H2O2 adsorbed on bare Ir(111), coverage 0.98 per nm², intact; RPBE (remark: at best metastable, as a reacted form is lower in r2SCAN+rVV10); shortest bond from adsorbate O to surface Ir: 2.40 Å